r2SCAN meta-GGA gives Al substituting for Si at the Σ9 (221)[1-10] symmetric tilt grain boundary in fluorite CoSi2 (substituting on the most compressed Si site, one solute atom per 1.27 nm²) (remark: not checked against measurements) a segregation energy E_seg (zero: solute substituting in bulk CoSi2, negative: bound) of 0.36 eV.
r2SCAN meta-GGA gives Cl replacing Si at the coincidence-lattice interface between Ti(0001) and Si-terminated CoSi2(111) (substituting on the most compressed Si site, one solute atom per 0.86 nm², matched at 7:12 surface cells, rotated by 10.9°, Ti strained by -2.2% and -2.2%) (remark: not checked against measurements; an idealized interface, with no sites tried inside the Ti; the partner has distorted; the host has moments that may be an artifact; the interface was relaxed in a higher electronic state; the solute relaxes over 1 Å off that site) a segregation energy E_seg (zero: solute substituting in bulk CoSi2, negative: bound) of -1.18 eV.
r2SCAN meta-GGA predicts that Al substituting for Co at the coincidence interface of Si-terminated CoSi2(111) with N-terminated WC-type TaN(0001) (substituting for Co 1.1 Å from the interface plane, one solute atom per 0.86 nm², matched at 7:12 surface cells, rotated by 10.9°, TaN strained by -2.2% and -2.2%) (remark: not checked against measurements; an idealized interface, with no sites tried inside the TaN; a lower structure may exist; the clean interface may be only metastable) has a segregation energy E_seg (zero: solute substituting in bulk CoSi2, negative: bound) of -1.83 eV.
r2SCAN meta-GGA gives the Co-for-Si substitution at the CoSi2(111)/3C-SiC(111) coincidence-lattice interface with Si/Si terminations (one antisite atom per 1.10 nm², matched at 9:13 surface cells, rotated by 13.9°, SiC strained by 1.5% and 1.5%) (remark: not checked against measurements; an idealized interface, with no sites tried inside the SiC) a lowest segregation energy, referenced to a substitutional site in bulk CoSi2 (negative values favour segregation) of -0.29 eV.
r2SCAN meta-GGA predicts that S replacing Si at the coincidence-lattice interface between Ru(0001) and Si-terminated CoSi2(111) (substituting for Si 1.0 Å from the interface plane, one solute atom per 0.86 nm², matched at 7:13 surface cells, rotated by 5.2°, Ru strained by 2% and 2%) (remark: not checked against measurements; an idealized interface, with no sites tried inside the Ru) has a segregation energy E_seg (zero: solute substituting in bulk CoSi2, negative: bound) of -0.33 eV.
r2SCAN meta-GGA predicts that S substituting for Si at the coincidence interface of Si-terminated CoSi2(111) with N-terminated wurtzite AlN(000-1) (substituting for Si 2.1 Å from the interface plane, one solute atom per 1.10 nm², matched at 9:13 surface cells, rotated by 13.9°, AlN strained by 0.7% and 0.7%) (remark: not checked against measurements; an idealized interface, with no sites tried inside the AlN) has a segregation energy E_seg (zero: solute substituting in bulk CoSi2, negative: bound) of -0.75 eV.
r2SCAN meta-GGA predicts that Cu substituting for Co at the coincidence interface of Si-terminated CoSi2(111) with β-Si3N4(0001) (one solute atom per 0.49 nm², matched at 4:1 surface cells, rotated by 0°, Si3N4 strained by -1.2% and -1.2%) (remark: not checked against measurements; an idealized interface, with no sites tried inside the Si3N4) has a lowest segregation energy, referenced to a substitutional site in bulk CoSi2 (negative values favour segregation) of -0.49 eV.